Computed values

PBEsol gives a neutral magnesium monovacancy (V(Mg)) (site 3 of 3) in MgZnO₂ [P3m1] (cell size N_atoms = 48) (remark: doubtful: the moment doesn't fit the electron count, so bands are partly filled on this k-mesh) a total spin moment per cell of 1.766 Bohr magnetons and a maximum site-projected spin moment of 0.372 Bohr magnetons. PBEsol gives Sn3Si8Ge [P31m] an E_form of 0.14 eV atom⁻¹. MACE-MPA-0 (machine-learned potential) gives Ba₂Sn [Pnma] a volume per atom of 43.4 Å^3/atom. PBE+D3(BJ) gives SbAsS₃ [Pmn2₁] a ρ of 4.364 g/cm3, an average nearest-neighbor distance of 2.411 Å, an a of 3.695 Å, a b of 11.14 Å, a c of 10.83 Å and a mean interatomic distance between antimony and its 3 nearest neighbouring atoms of 2.574 Å. When SbAsS3 (getchellite, P21/c) is measured, the density is 3.92 g/cm³.